the lithium rhodium hydride LiRhH [P4/mmm, #123] was studied in vdW-DF-cx, where its density equals 6.72 g/cm³, its energy above competing phases equals 159 meV/atom and its states at Fermi level equals 0.46 per eV per atom.
Within r2SCAN+D4, YSeCl [Pmmn, #59] is found to have a lowest optical vibration at Γ of 69 cm⁻¹ and a highest vibration at Γ, with the longitudinal shift of 281 cm⁻¹.
ZnCl2 [I-42d] was studied in r2SCAN+rVV10, where its formation energy equals -1.4 eV/atom. In the lab, it shows a formation enthalpy of -415.3 kJ/mol (α, 298 K).
AsOBr [P2_1, #4] was studied in r2SCAN+D4, where its density equals 3.52 g/cm³ and its energy above competing phases equals 39 meV/atom.
Within DFT-r2SCAN, BiSbO3 [P2_1/c, #14] (temperature: 300) is found to have a lattice thermal conductivity in its best direction at 300 K by the Boltzmann equation in r2SCAN of 1.72 W/(m K), a lattice thermal conductivity in its worst direction at 300 K by the Boltzmann equation in r2SCAN of 0.95 W/(m K), a ratio of the best direction's lattice thermal conductivity to the worst's at 300 K by the Boltzmann equation in r2SCAN of 1.80, a mean lattice thermal conductivity with one isotope of each element at 300 K by the Boltzmann equation in r2SCAN of 1.43 W/(m K), a mean width of the phonons, as a share of their frequency, in r2SCAN at 300 K of 4.0 % and a share of the lattice thermal conductivity that is tunnelling between modes in r2SCAN at 300 K of 23 %.
the calcium lanthanum aluminum oxide CaLaAlO4 [I4mm, #107] was studied in PBEsol, quasi-harmonic to first order, where its mean linear thermal expansion at 300 K by PBEsol equals 11.9 10⁻⁶/K, its mean linear thermal expansion from 300 to 1000 K by PBEsol equals 13.4 10⁻⁶/K and its mean Grüneisen parameter at 300 K by PBEsol equals 2.12.
the strontium cadmium germanide SrCd3Ge [I4mm, #107] was studied in anisotropic Eliashberg theory in PBEsol, where its superconducting temperature by anisotropic Eliashberg theory equals 0.0 K.
Within DFT-r2SCAN, the Li-Mg-Zn-Ga compound Li2MgZnGa2 [I4_1/amd, #141] is found to have a theoretical band gap of 0.0 eV.